Computed values

According to r²SCAN on HSE06 geometries, a zinc-site vacancy (V_Zn) in indium gallium zinc oxide (#10) (Ga and Zn ordered in rows, charge -1, spin 1/2, about Cs symmetry, nucleus: O with 2 Ga at 1.84 Å and 1 Zn at 2.16 Å, 3.06 Å from the atom with the most spin) (remark: this charge is never the stable one; in a test radical the isotropic part was over 25% off the all-electron value) has an isotropic ¹⁷O hyperfine coupling a of -9.83 MHz and an axial ¹⁷O hyperfine coupling b (A∥ = a + 2b) of -12.1 MHz.
At the r²SCAN on HSE06 geometries level, a carbon-on-oxygen substitution (C_O) in ferroelectric orthorhombic hafnium dioxide (charge +1, spin 1/2, on the O site with 4 Hf at a mean 2.18 Å, about C1 symmetry, nucleus: O with 1 C at 1.44 Å and 4 Hf at 2.13 to 2.74 Å, 1.44 Å from the atom with the most spin) (remark: the electron may be partly the host's own; in a test radical the isotropic part was over 25% off the all-electron value) shows an isotropic ¹⁷O hyperfine coupling a of -22.0 MHz and an axial ¹⁷O hyperfine coupling b (A∥ = a + 2b) of -17.0 MHz.
According to hybrid DFT (HSE06), a silicon-site vacancy (V_Si) in hafnon (hafnium(IV) silicate) (charge -1, spin 1/2, about C1 symmetry, nucleus: O with 1 O at 1.31 Å, part of the defect and with the most spin) has an isotropic ¹⁷O hyperfine coupling a of -60.2 MHz, an axial ¹⁷O hyperfine coupling b (A∥ = a + 2b) of -117 MHz, a quadrupole coupling eQVzz/h of ¹⁷O of 19.1 MHz, a field-gradient asymmetry η of 0.56, a net spin on the atom (in its Voronoi cell) of 0.674 electrons and a net s spin on the atom (in its PAW sphere) of 0.012 electrons.
At the r²SCAN on HSE06 geometries level, an iron-on-titanium substitution (Fe_Ti) in rutile titanium(IV) oxide (#136) (charge +2, spin 2, about Cs symmetry, nucleus: O with 1 Fe at 1.90 Å and 2 Ti at 2.21 to 2.23 Å, 1.9 Å from the atom with the most spin) (remark: in a test radical the isotropic part was over 25% off the all-electron value) shows an isotropic ¹⁷O hyperfine coupling a of -22.2 MHz and an axial ¹⁷O hyperfine coupling b (A∥ = a + 2b) of -26.2 MHz.
At the hybrid DFT (HSE06) level, the complex formed by an interstitial hydrogen atom and an interstitial hydrogen atom (Hᵢ–Hᵢ) in alpha-quartz silicon(IV) oxide (#154) (charge -1, spin 1/2, about C2 symmetry, nucleus: O with 2 Si at 1.61 Å, 3.07 Å from the atom with the most spin, mean of 2 alike) (remark: this charge is never the stable one) shows an isotropic ¹⁷O hyperfine coupling a of -1.25 MHz, an axial ¹⁷O hyperfine coupling b (A∥ = a + 2b) of -0.62 MHz, a quadrupole coupling eQVzz/h of ¹⁷O of -5.44 MHz, a field-gradient asymmetry η of 0.20, a net spin on the atom (in its Voronoi cell) of 0.004 electrons and a net p spin on the atom (in its PAW sphere) of 0.002 electrons.
At the r²SCAN on HSE06 geometries level, a titanium-on-zirconium substitution (Ti_Zr) in m-zirconium oxide (charge +2, spin 1, about C1 symmetry, nucleus: O with 3 Zr at 2.04 to 2.16 Å, 2.78 Å from the atom with the most spin) (remark: a lower, rearranged state exists; in a test radical the isotropic part was over 25% off the all-electron value) shows an isotropic ¹⁷O hyperfine coupling a of -3.63 MHz and an axial ¹⁷O hyperfine coupling b (A∥ = a + 2b) of -3.48 MHz.
According to DD-PBE0 on HSE06 geometries, an interstitial nitrogen atom (Nᵢ) in sapphire (aluminium oxide) (charge +2, spin 1/2, about C1 symmetry, nucleus: O with 1 N at 1.37 Å and 3 Al at 1.97 to 2.15 Å, 1.37 Å from the atom with the most spin) (remark: a lower, rearranged state exists) has an isotropic ¹⁷O hyperfine coupling a of -12.3 MHz, an axial ¹⁷O hyperfine coupling b (A∥ = a + 2b) of -15.7 MHz, a quadrupole coupling eQVzz/h of ¹⁷O of -12.7 MHz and a net spin on the atom (in its Voronoi cell) of 0.071 electrons.
According to DD-PBE0 on HSE06 geometries, a ruthenium-on-zinc substitution (Ru_Zn) in B4 zinc monoxide (charge +3, spin 1/2, about Cs symmetry, nucleus: O with 1 Ru at 2.01 Å and 3 Zn at 2.06 to 2.08 Å, 2.01 Å from the atom with the most spin) has an isotropic ¹⁷O hyperfine coupling a of -3.81 MHz, an axial ¹⁷O hyperfine coupling b (A∥ = a + 2b) of -9.51 MHz, a quadrupole coupling eQVzz/h of ¹⁷O of -3.92 MHz and a net spin on the atom (in its Voronoi cell) of 0.049 electrons.